Computed values

With DFT (PBEsol), we obtain for B1 lanthanum monophosphide a density ρ of 5.270 g/cm3, an average nearest-neighbour interatomic distance of 2.991 Å, a length of lattice vector a of 5.982 Å and a mean distance d_avg of the 6 nearest atoms from the P site of 2.991 Å. Experiment gives it a density of 5.22 g/cm³ and a = 6.025 Å (NaCl type).

With DFT (PBEsol), we obtain for CuCo3PtNi3 [P-4m2] a density ρ of 11.32 g/cm3, an average nearest-neighbour interatomic distance of 2.480 Å, a length of lattice vector a of 3.566 Å, a unit-cell edge length c of 7.051 Å and a mean distance d_avg of the 12 nearest atoms from the Cu site of 2.485 Å.